Calculated properties

Crystal, System, Theory, Remark, Mean initial-state O 1s binding-energy shift (relative to the same atoms without the defect) [eV]
non-crystalline InGaZnO4, "12 non-hydroxyl O atoms (those within 4 Å of the defect) at interstitial H (charge +1; as a hydroxyl; nearest metals Zn at 2.3 Å, Zn at 2.6 Å, Zn at 2.6 Å, Zn at 2.7 Å and Ga at 2.8 Å)", DFT-r2SCAN, "not checked against measurements; a learned potential made the glass; without the cell's charged background, about 0.2 eV higher per unit of positive charge", 0.04